Calculated properties

ordered Hf₀.₅Zr₀.₅O₂ in Pc, N at the O position neighboring Sr at the Hf position, ordered alloy, lowest-energy configuration for each charge state by HSE06 (remark: the supercell may bias an open shell's anisotropy; not checked against measurements) -> P_min (q = 0), lowest principal value of the elastic dipole tensor P_ij (P > 0 for expansion) 17.7 eV, median of the three elastic dipole tensor eigenvalues for the defect with charge 0 (positive when the crystal tends to expand) 21.3 eV, maximum eigenvalue of the elastic dipole tensor P_ij for q = 0 (positive = expansive) 27.8 eV
Ir(111), with a quarter layer of O in fcc hollows (2×2), band of the scissor of CH2 bonded to C and Ir (mixed with the antisymmetric deformation of CH3 bonded to Pt; one mode per cell) at the reacting site after the step Pt(MeCp)Me3 → C9H15Pt* + H* (Pt(MeCp)Me3 dissociates at a C-H bond of the ring's methyl), 1.0 nm² cell by rev-vdW-DF2 (remark: such values missed their lab check in r2SCAN+rVV10; the product may have lower forms) -> harmonic normal-mode frequency 1405 cm-1
hydroxylated (111)-oriented slab of bixbyite Y₂O₃ with 3.1 bridged OH groups per nm², O atom (in C5H7O2; bonded to C, and to Y of the surface; accepting an H bond from O) of reacted acetylacetone (enol) (split into C5H7O2 (on Y) and H (on O)), surface coverage 0.52 nm⁻² by r2SCAN on r2SCAN+rVV10 geometries (remark: other products may be lower) -> ground-state partial charge on O from Bader analysis -1.27 e, O Bader charge (core-hole state, incl. hole charge) -0.76 e, screening electrons gained by the adsorbate with the core hole (Bader count, which overstates charge transfer) 0.15
additional silver atom in the amorphous TiO₂ matrix, in charge state +1, E_F = (E_VBM + E_CBM)/2, averaged over the most favourable site per cell by PBEsol on r2SCAN geometries (remark: not checked against measurements; a learned potential made the glass) -> E_sol (ref. bulk Ag) 0.20 eV, E_sol (ref. free Ag atom) -2.88 eV
Zn2SnO4 (P4122) with Hf on 12.5% of the Zn sites (3.1×10²¹ cm⁻³), periodic array of neutral dopants, site beside 6 O, at the undoped r2SCAN lattice, site symmetry 1, no spin-orbit coupling by r²SCAN (remark: not checked against measurements; another form is close in energy, and other methods may prefer it; one dopant per cell can't show mixed charge states) -> number of free charge carriers in the host bands per impurity atom 0.00
the reaction Co(CH2CHCH2)(CO)3* → Co(CH2CHCH)(CO)3* + H* on Co/Si-terminated CoSi(100) precovered with 5.1 CH3 per nm², 1.56 nm² cell by harmonic transition-state theory on rev-vdW-DF2 (remark: this method missed its lab check on clean surfaces' barriers; may be too fast, as any rise to the separated fragments isn't counted) -> base-10 logarithm of the forward reaction rate constant in s⁻¹ at 200 °C 7.5, base-10 logarithm of the forward reaction rate constant in s⁻¹ at 300 °C 8.5, base-10 logarithm of the forward reaction rate constant in s⁻¹ at 400 °C 9.2, log₁₀ of the reaction probability per gas-surface collision at 300 °C, without blocking by the layer -0.7
diffusion of the pair of substitutional Mg and a vacancy on Si sites along the (110) twin boundary in MnP-type NiSi by PBEsol (remark: not checked against measurements) -> point-defect segregation energy from bulk NiSi (negative if exothermic) -1.24 eV
O vacancy decorated with 2 H atoms near the amorphous HfO₂/amorphous InGaZn₄O₇ interface, distance from interface 1 into the amorphous InGaZn₄O₇: 2.7 Å by r²SCAN (remark: one site in one model; includes a wider rearrangement of the stack; an unsure charge correction; a lower structure may be missing; the passivant doesn't stay bonded at the defect; binding against interstitial H probably comes from the glass's unlike sites, not an attraction; not checked against measurements) -> binding energy relative to 2 separated H interstitials 5.8 Å deep in amorphous InGaZn₄O₇ (positive for binding), with the Fermi level at the a-InGaZn₄O₇ midgap 0.96 eV
Mo-site Re next to a Te-site O in an unsupported 2H-MoTe₂ monolayer by HSE06 (remark: a hybrid suits the metal reservoir poorly; a lower bound, as the guest's own compounds aren't counted; not checked against measurements) -> E^f[X⁰] in the Mo-rich limit, with μ(Re) from hcp Re and μ(O) from O₂(g) -0.50 eV, E^f[X⁰] in the Te-rich limit, with μ(Re) from hcp Re and μ(O) from O₂(g) -1.00 eV
MoH2(EtCp)2 adsorbed on Mo(110) precovered with 9.1 CO per nm², simulation cell of 1.75 nm² in the surface plane by optB88-vdW//rev-vdW-DF2 (remark: the same calculation in rev-vdW-DF2 missed its lab check on clean surfaces; an adsorbate's ring lies on the surface, and has nearly left its metal; an adsorbed state may be short-lived) -> adsorption energy (negative values indicate binding) -2.92 eV
Ti(NMe2)4 adsorbed on W(110), with half a layer of O in threefold hollows (2×1), coverage 0.88 per nm², reacted: split into TiC6H18N3 (on O and W) and C2H6N (on W), 1 Ti-N bond opened by rev-vdW-DF2 (remark: not checked against measurements; other products may be lower) -> reactive adsorption energy E_ads vs. gas-phase adsorbate (more negative = stronger binding) -2.31 eV
hydroxylated α-cristobalite SiO₂(101) (single silanols, 4.9 OH/nm²), N atom (in a molecule with no bond to the surface; bonded to H and 2 C; accepting an H bond from O) of intact adsorbed HNEt2, surface coverage 0.61 nm⁻² by HSE06 ΔSCF on r2SCAN+rVV10 geometries (remark: its lab check passed, but had no case like this; at best metastable, as a reacted form is lower) -> N 1s binding energy (referenced to the vacuum level of the adsorbate-free surface, calibrated to one measured line) 405.24 eV
2H-WS₂ (space group P63/mmc) with Te replacing 2.08% of the S atoms (7.7×10²⁰ cm⁻³), layered bulk, neutral dopants in a periodic supercell, undoped r2SCAN+rVV10 lattice parameters, without SOC by r2SCAN on r2SCAN+rVV10 geometries (remark: not checked against measurements) -> number of free charge carriers in the host bands per impurity atom 0.00
4-layer GaSe with AbbA CaaC AccA CbbC stacking, stacking notation starts at the bottom, capitals mark anions by optB86b-vdW (remark: not checked against measurements) -> in-plane lattice constant held at the single-layer value 3.773 Å, potential step ΔV (upper minus lower vacuum) 0.0 mV, out-of-plane 2D polarization (positive upward) 0.000 pC/m
CHCHCHCCH on Al-terminated NiAl(100) by rev-vdW-DF2 -> net charge of the adsorbed species by Bader analysis -3.32 e, adsorption-induced work function shift Δφ for a surface area of 1.0 nm² per adsorbate -0.14 eV, harmonic ν_max of the adsorbate 3013 cm-1
cubic SrTiO₃ (Pm-3m) with Ta/(Ta+Ti) = 12.5% (2.1×10²¹ cm⁻³), periodic dopants in the neutral charge state, lattice vectors of the r2SCAN-relaxed undoped host, spin-orbit effects omitted by TASK on r2SCAN geometries (remark: not checked against measurements; forms that distort the whole host were lower) -> shift of the valence band maximum on doping, referenced to the host atomic cores -0.184 eV, unfolded spectral weight of the valence band maximum 99 %, atom-projected weight of Ta at the valence band edge E_V 0.0 %, VBM exchange splitting ΔE_ex (minority − majority) -0.011 eV, doping-induced conduction band edge shift (aligned at the host cores) 0.108 eV, unfolded weight at the conduction band edge E_c 98 %
polar orthorhombic ZrO₂ (space group 29) with cation-site Ho at 6.25% and compensating O vacancies on 1.56% of the O sublattice, 0 GPa, Zr₃₀Ho₂O₆₃ quasirandom supercell, single configuration by LDA (remark: not checked against measurements) -> a-axis lattice constant 5.221 Å, b 5.031 Å, unit-cell edge c 5.059 Å
(V_O + 2H) defect near the interface of orthorhombic Hf₀.₅Zr₀.₅O₂(100) on an amorphous Al₂O₃ layer, distance from interface 1 into the amorphous Al₂O₃: 0.7 Å by r²SCAN (remark: one site in one model; shallow levels aren't counted; the passivant doesn't stay bonded at the defect) -> equilibrium defect charge state for E_F at the orthorhombic Hf₀.₅Zr₀.₅O₂ VBM 4 e, stable charge state with the Fermi level at the CBM of orthorhombic Hf₀.₅Zr₀.₅O₂ 0.00 e
gas-phase reaction LaCp2(NEt2) → LaCp2 + NEt2 by a collision-limit estimate on PBE0-D3(BJ) (remark: not checked against measurements) -> log10 k_∞ (s⁻¹), upper bound, 200 °C -15.4, log10 k_∞ (s⁻¹), upper bound, 300 °C -9.1, log10 k_∞ (s⁻¹), upper bound, 400 °C -4.7
V_O with 2 Y on 2 neighbouring Hf sites near the m-HfO₂(001)/a-SiO₂ interface, 0.2 Å from interface 1 in m-HfO₂ by HSE06 (remark: one site in one model; one charge is only metastable; the defect moves or rebonds away from this site; this method missed its lab check) -> E_t − E_V (+1/0, m-HfO₂) -0.38 eV, E_t − E_V (0/-1, m-HfO₂) 7.15 eV
amorphous In-Ga-Zn oxide (In:Ga:Zn = 2:1:2), In atom (bonded to 6 O; 3.66 Å from the defect) at an O vacancy holding one H (charge +1; as H on metal; the missing O was bonded to 1 Ga and 3 Zn; nearest metals Zn at 2.0 Å, Zn at 2.2 Å, Ga at 2.3 Å, Zn at 2.7 Å and Zn at 3.3 Å) by r²SCAN (remark: such values missed their lab check, which had only other elements; a learned potential made the glass) -> C_Q(¹¹⁵In) 196 MHz, EFG asymmetry parameter η 0.85
amorphous indium-zinc oxide (2:1 In:Zn), In atom (bonded to 6 O; 3.53 Å from the defect) at interstitial H (charge -1; as a hydroxyl; nearest metals In at 2.4 Å, In at 2.7 Å, In at 2.7 Å, In at 2.8 Å and Zn at 2.8 Å) by r²SCAN (remark: such values missed their lab check, which had only other elements; a learned potential made the glass; the structure isn't a minimum in HSE06; it may ionize in a larger cell; metals trap two of the electrons, and in HSE06 such forms are almost never as stable as charge +1) -> C_Q(¹¹⁵In) 301 MHz, EFG asymmetry parameter η 0.57
polar orthorhombic (space group No. 29) Hf₀.₅Zr₀.₅O₂ co-substituted with Gd (6.25% of cation sites) and Si (3.12% of cation sites) plus compensating O-site vacancies (1.56% of O sites), no applied stress, random alloy modelled by one Zr₁₅Hf₁₄Gd₂SiO₆₃ SQS, single-domain, axis convention: 1 the longest axis, 3 parallel to P on the fluorite-referenced branch by LDA (remark: not checked against measurements) -> piezoelectric tensor component e33 -0.92 C/m², piezoelectric tensor component e31 -0.49 C/m², piezoelectric tensor component e32 -1.07 C/m², piezoelectric tensor component e15 0.14 C/m², piezoelectric tensor component e24 0.83 C/m²
the gas-phase dissociation Co(CO)2(NO)(NH3) → Co(CO)(NO)(NH3) + CO by CCSD(T)//ωB97X-D3(BJ) (remark: not checked against measurements; some of this molecule's thresholds have a large triples correction) -> BDE at 0 K 1.34 eV
clean monoclinic HfO₂(-111) slab, surface Hf atom (bonded to 6 O, and to Si of the adsorbate; 1.1 Å below the adsorbate-free surface's top heavy atom) beside the adsorbed product of the step SiCl3* → SiCl2* + Cl* (earlier: Si2Cl6 dissociates at its bond to SiCl3; SiCl3 = trichlorosilyl), surface coverage 0.76 nm⁻² by HSE06 ΔSCF on r2SCAN+rVV10 geometries (remark: its lab check passed, but had no case like this; its calibration, in a metal, may not carry over; the product may have lower forms; less sure for a transition metal in a compound) -> Hf 4f7/2 binding energy (referenced to the vacuum level of the adsorbate-free surface, calibrated to one measured line) 21.55 eV
reaction AlCl3* → AlCl2* + Cl* on Al-terminated γ-TiAl(110) precovered with 6.6 I per nm², simulation cell of 1.37 nm² in the surface plane by optB88-vdW//rev-vdW-DF2 (remark: the same calculation in rev-vdW-DF2 missed its lab check on clean surfaces' barriers; the barrier may be far too high, as the path may not begin at the reactant's lowest pose; the surface itself rearranges; may include a further rebuilding of the surface; it binds differently on the clean surface) -> transition-state destabilization relative to the clean surface, both energies referenced to the gas (positive = less stable) 1.81 eV
clean Si₀.₅Ge₀.₅(100)-p(2×2) with buckled dimers, O atom (bonded to 2 H, and to Si of the surface) of intact adsorbed H2O, surface coverage 0.82 nm⁻² by r2SCAN ΔSCF on r2SCAN+rVV10 geometries (remark: not checked against measurements; one random arrangement of the alloy) -> O 1s binding energy shift relative to O bonded to 2 H in gas-phase H₂O 0.00 eV, O 1s BE shift, initial-state part (reference: O bonded to 2 H in gas-phase H₂O) 3.67 eV, electronic relaxation part of the oxygen 1s XPS shift, referenced to O attached to 2 H in H₂O vapour -3.67 eV
inward N diffusion step at the Ti₅Si₃(0001) surface terminated by Si and Ti, N areal density 2.1 nm⁻², initial state: most stable surface site, final state: most stable subsurface site no deeper than 2.15 Å by rev-vdW-DF2 (remark: not checked against measurements) -> E_a (overall, without ZPE) 0.39 eV, ZPE correction to the activation energy -0.01 eV, attempt frequency ν_0 (T = 300 °C) 5.8e+12 s⁻¹
fluorine interstitial in the subsurface region of ZrSi₂(021) (Si-terminated), axes c < a < b, the most weakly bound atom of an adsorbed layer of 9.8 F atoms/nm² (6 per cell), with the others left on the surface, most stable site 2.58 to 5.16 Å deep by RPBE on rescaled rev-vdW-DF2 geometries (remark: the same calculation in rev-vdW-DF2 missed its lab check on pure metals) -> E_rel with respect to F_ads 2.99 eV
Sn_W substitutional defect in amorphous Ru₄₆W₂₈N₂₆, averaged over sites by r²SCAN (remark: not checked against measurements; a learned potential made the glass; only 2 sites gave a value) -> ΔE_sub, reference: bulk Sn, bulk W 1.63 eV
rutile titanium(IV) oxide, Mo at the Ti position, charge +1, spin 1/2, about Cs symmetry, nucleus: Ti with 6 O at 1.93 to 2.01 Å, 3.61 Å from the atom with the most spin, mean of 2 alike by PBEsol on HSE06 geometries (remark: not checked against measurements; its structure isn't quite that of the measured centre) -> C_Q(⁴⁷Ti) -16.0 MHz
amorphous In-Ga oxide (In:Ga = 2:1), O atom (neighbours Ga at 1.92 Å (which has 3 O), In at 2.19 Å (6 O), In at 2.21 Å (5 O), In at 2.42 Å (6 O); 2.7 Å from the defect) at an O vacancy (charge 0; the missing O was bonded to 2 In and 2 Ga; nearest metals Ga at 1.6 Å, Ga at 1.7 Å, In at 2.6 Å, In at 2.8 Å and Ga at 3.4 Å), 1 eV broadening, energy scale calibrated to ZnO's measured peak by r2SCAN with a full core hole (remark: such values missed their lab check; a learned potential made the glass; includes a lasting rearrangement of the glass) -> onset energy of the oxygen K-edge NEXAFS spectrum at the 0.25 Mb level 531.60 eV, centre of gravity of the oxygen K-edge X-ray absorption spectrum over 528–548 eV 538.43 eV, O K-edge XAS peak position (1st of 4 peaks) 533.8 eV, O K-edge photoabsorption peak location (no. 2 of 4) 539.3 eV, E_peak (O K-edge absorption, peak 3 of 4) 542.2 eV, E_peak (O K-edge XAS, peak 4 of 4) 546.9 eV